Computed values

Formula; Space group; System; Functional; Remark; Result
Cd5S2Te3; I-4m2; -; PBEsol; -; bulk modulus 48 GPa
Ni2CuAl; Pmmm; -; r2SCAN; -; bulk modulus 185 GPa
ZrWSi; Ima2, #46; -; rSCAN; -; density of states within about 0.2 eV of the Fermi level 0.515 states/eV per atom
NaAlS2; I-42d, #122; -; r2SCAN; -; "density 2.103 g/cm³; mean distance to the nearest neighbour 2.387 Å; lattice constant a 6.280 Å; lattice constant c 9.136 Å; mean distance from the Na site to its 4 nearest neighbours 2.781 Å"
LHO; C2/m, #12; -; MACE-MPA-0 (machine-learned potential); -; energy of formation -3.65 eV/atom
ordered Sb2Se2Te0.5S0.5; P2/m, #10; -; MACE-MPA-0+D3(BJ) (machine-learned potential); without LO-TO splitting; top optical phonon 207 cm-1
ordered Cd0.8Hg0.2S0.8Te0.2; Imm2, #44; +2% biaxial strain in the (001) plane; HSE06; -; volume 27.6 Å³/atom
ScAs3Se6; R3m, #160; -; LDA; -; calculated smallest direct gap 0.536 eV